{"formula": "an O vacancy with added N near the interface of amorphous HfO2 on amorphous SiO2 (model 2)", "case": "1.0 Å into the amorphous HfO2 from interface 1", "xc": "HISS", "remark": "one site in one model; a lower structure may be missing; not checked against measurements", "reaction energy of passivation with N2 as the atomic reservoir, EF at midgap of amorphous HfO2 (negative if exothermic) [eV]": 0.74, "passivation reaction energy at the midgap Fermi level of amorphous HfO2, NH3 consumed and 3/2 H2 formed (negative if exothermic) [eV]": 1.96}